First-principles data

compound & symmetry & system & method & index of refraction of the film at 193 nm & Im(ñ) of the film at 193 nm \\
\hline
trigonal iron titanium oxide (Fe$_5$TiO$_9$) & P3c1, trigonal & gap: HSE06, wavelength: 193, period: 100, width: 30, height: 150 & r2SCAN, with independent particles & 1.63 & 1.37 \\
monoclinic Sc$_5$Y$_{10}$TlK$_{14}$S$_{30}$ & C2/m, monoclinic & gap: HSE06, wavelength: 193, period: 100, width: 28, height: 150 & r2SCAN with the gap of HSE06, with independent particles & 2.18 & 1.18 \\
tetragonal Si$_5$Se$_6$S$_4$ & I-4, tetragonal & gap: HSE06, wavelength: 193, period: 100, width: 30, height: 150 & r2SCAN with the gap of HSE06, with independent particles & 2.34 & 1.28 \\
orthorhombic La$_4$O$_2$NTe$_2$F & C222, orthorhombic & gap: HSE06, wavelength: 193, period: 100, width: 30, height: 150 & r2SCAN with the gap of HSE06, with independent particles & 2.04 & 1.69 \\